Calculated properties

Hf3RhIrCuAl3 (space group P-6, hexagonal); r2SCAN meta-GGA; Hf-site Vzz 18.9 ×10²¹ V/m²; hafnium electric field gradient (EFG) asymmetry parameter 0.13; magnitude of the Hf quadrupole coupling constant 1536 MHz; highest Hf NQR frequency 329 MHz
Tl2VIBr5 (space group Imm2); HSE06 hybrid DFT; largest sphere-integrated V moment magnitude 1.05 Bohr magnetons